First-principles data

* amorphous InGaZnO4 quenched at 270 K/ps, O atom (bonded to 3 In and 1 Zn; 3.85 Å from the defect) at an O vacancy holding one H (charge +1; as H on metal; the missing O was bonded to 1 In and 3 Zn; nearest metals Zn at 1.9 Å, Zn at 2.3 Å, In at 2.6 Å, Zn at 2.9 Å and Ga at 3.2 Å): DFT (r2SCAN) (remark: such values missed their lab check; a learned potential made the glass; includes a lasting rearrangement of the glass) quadrupole coupling C_Q of ¹⁷O 1.54 MHz, field-gradient asymmetry η 0.38